DFT results

| formula | space group | system | functional | remark | result |
|---|---|---|---|---|---|
| pristine rhodium (111) substrate | - | surface Rh atom (bonded to 9 Rh, and to O of the adsorbate; 0.1 Å above the adsorbate-free surface's top heavy atom; one of 2 alike) beside intact adsorbed RuO4, 1.01 nm⁻² coverage | PBEsol ΔSCF on r²SCAN+rVV10 geometries | its lab check passed, but had no case like this; partly dissociated, with a bond stretched by over 18%; at best metastable, as a reacted form is lower | binding energy of the Rh 3d5/2 photoemission line (zero at the Fermi level, calibrated using one measured line) 307.18 eV; rhodium 3d5/2 core-electron binding energy shift (ΔCEBE) from the same level in the substrate -0.04 eV |
| BaTiO3 (perovskite, 8 f.u. cell, 2 Hf in place of Ti) | - | stress-free SQS, one configuration, sp. gr. Cm, pseudocubic c ≥ b ≥ a | PBEsol | the same calculation in r2SCAN+rVV10 missed its lab check; the cell is polar, so this may be a frozen ferroelectric's response | soft phonon frequency for polarization along a 157 cm-1; soft TO mode frequency for E ∥ b 157 cm-1; frequency of the c-polarised soft phonon 153 cm-1; ratio of the soft-mode dielectric strength to the ionic permittivity along a 0.13; soft-mode share of the b-axis lattice permittivity 0.13; soft-mode fraction of the ionic dielectric constant along c 0.37 |
| CHCHCHCHCCHC* + O* → CCHCHCHCCHC* + OH* step on the (10-11) surface of Ru | - | - | rev-vdW-DF2 | not checked against measurements | reaction energy at infinite separation of the adsorbed species -0.08 eV |
| gas-phase dissociation SiF3(hfac) → SiF3 + hfac | - | hfac: hexafluoroacetylacetonato | r²SCAN-D4//ωB97X-D3(BJ) | not checked against measurements | 0 K bond dissociation energy 4.42 eV |
| Si | #227 | interstitial molybdenum atom at a 30° Shockley partial dislocation, Burgers vector 1/6⟨112⟩, line along ⟨110⟩, glide plane (111), core structure: glide set, with its core atoms paired along the line, one defect per 15.4 Å of line | dielectric-dependent r²SCAN hybrid on r²SCAN geometries | the same calculation in r2SCAN missed its lab check | binding energy to the dislocation in charge state 0 (positive = attractive) 0.08 eV |
| Hf2Au | #139 | r2SCAN-optimized geometry | r²SCAN | - | ⟨v_F⟩ 6.53 ×10⁵ m/s |
| gas-phase ion-pair formation e⁻ + In(MeCp)Me2 → In(MeCp)Me⁺ + CH3⁻ + e⁻ | - | - | r²SCAN-D4//ωB97X-D3(BJ) | not checked against measurements | E_th (thermochemical, 0 K) 8.23 eV |
| polar o-HfO2 with 9.38% of the cations replaced by Ba and 4.69% of the O sites left vacant as compensation | - | zero stress, one Hf29Ba3O61 SQS supercell, coherent switching, oxygen moving across the cation planes, Pbcm pathway | r²SCAN+rVV10 | a more distorted form of the stress-free polar phase is lower; includes an atom's hop to another site | average anion displacement during polarization switching, measured against the cations 0.710 Å; effective charge of an anion over its travel -2.04 e |
| reactant adduct in the vapor-phase ligand-exchange step ScCl3 + SiH2I2 → ScCl2I + SiH2ClI | - | spin singlet | PW6B95-D3(BJ)//ωB97X-D3(BJ) | not checked against measurements | relative enthalpy at 298 K (vs. separated reactants) -72.4 kJ/mol |
| adsorbate-free W(110) against non-crystalline Si3N4 with 4.3 NH2 and 4.3 NH per square nanometre | - | initial uptake of bis(diethylamino)silane after the inhibitor aniline (100 Pa; a layer with a one-molecule gap in each cell wherever it stays), at 10 Pa precursor | transition-state theory on rev-vdW-DF2//r²SCAN+rVV10 (no better than guessing on published processes) | this method missed its lab check on sticking probabilities; first steps on ideal surfaces, not a film's selectivity; one patch of a glass that a learned potential made; the slab has a lower form; this approach missed its lab check on selectivity; uptake on W(110) may be too high | lg of the substrate-to-substrate uptake rate ratio, W(110) divided by Si3N4, T = 150 °C 13.5; lg of the substrate-to-substrate uptake rate ratio, W(110) divided by Si3N4, T = 250 °C 12.4; lg of the substrate-to-substrate uptake rate ratio, W(110) divided by Si3N4, T = 350 °C 11.6 |
| gas-phase reaction TiCp(NMe2)3 + H2 → TiH(NMe2)3 + CpH | - | - | transition-state theory on r²SCAN-D4//PBE0-D3(BJ) | not checked against measurements | log10 of the pseudo-first-order rate coefficient (s⁻¹) at 200 °C under 100 Pa of the co-reactant -15.4; log10 of the pseudo-first-order rate coefficient (s⁻¹) at 300 °C under 100 Pa of the co-reactant -12.0; log10 of the pseudo-first-order rate coefficient (s⁻¹) at 400 °C under 100 Pa of the co-reactant -9.6 |
| atomic N adsorbed on Ge(100)-(2×1), with one H on each dimer atom | - | coverage 0.78 per nm² | HSE06-D3//r²SCAN+rVV10 | not checked against measurements; at best metastable, as a reacted form is lower in r2SCAN+rVV10; a bond of the surface opens | adsorbate binding energy E_b (more negative = stronger binding) -3.17 eV; binding energy relative to ½ N2 (negative = more stable than ½ N2) 1.73 eV |
| non-crystalline In-Zn oxide of metal composition In:Zn = 1:3 | - | O atom (bonded to 4 Zn at 1.93 to 2.18 Å), pristine structure from quench run 2 | HSE06 on r²SCAN geometries | such values missed their lab check; a learned potential made the glass | ¹⁷O NMR quadrupolar coupling parameter C_Q -1.83 MHz |
| clean (110) surface of tungsten | - | methoxo(methyl)bis(methylcyclopentadienyl)hafnium adsorbed on a full inhibitor layer of butanal (bound by butanal → C4H7O* + ½ H2; 4.0 per nm²), 1.48 nm² of surface per supercell | transition-state theory on rev-vdW-DF2//r²SCAN+rVV10 | not checked against measurements; with estimated vibrations | log10 of the rate constant for non-dissociative desorption in s⁻¹ at 150 °C 12.7 |
| polar o-HfO2 with 6.25% of the cations replaced by Y and 1.56% of the O sites left vacant as compensation | - | (001) film, equibiaxial strain -3%, one SQS realization, cell contents Hf30Y2O63 | PBEsol | not checked against measurements | mean static dielectric constant at fixed strain 20.6; film k value (static, out-of-plane, fixed strain) 22.5; direction-averaged optical permittivity 5.10; ε_11^S (static, a = long axis) 18.0; constant-strain static dielectric constant, b-axis component 21.3; low-frequency dielectric constant along [001], the polar axis, at constant strain 22.5 |
| third transition state in the aqueous cleavage of the Si-O bond of Si(OH)-O at a bridgehead of the cage Si(OSiH2O)3SiH (a cluster model of SiO2) by acid hydrolysis with H3O⁺ | - | 3 further explicit waters, etchant at 1 mol/L, associative path; at this point: Si-O breaks and H transfer | ωB97M-V/SMD//B3LYP-D4 | - | Wiberg bond order between the central Si and the leaving O 0.33; charge of the central Si in Knizia's intrinsic atomic orbital scheme 1.90 e; leaving O atom charge (IAO) -0.84 e |